DFT results

When the inverse trirutile Cr2O6W(110) surface (space group P42/mnm, no. 136) is calculated with r²SCAN+U, the IP is 6.78 eV.